Calculated properties

| Formula | Space group | Functional | Density [g/cm³] | Mean distance to the nearest neighbour [Å] | Lattice constant a [Å] | Lattice constant b [Å] | Lattice constant c [Å] | Β of the conventional cell [°] |
|---|---|---|---|---|---|---|---|---|
| monoclinic Al2Cu2S3O | Pm, #6 | DFT (r2SCAN) | 4.020 | 2.095 | 5.824 | 3.384 | 6.674 | 112.9 |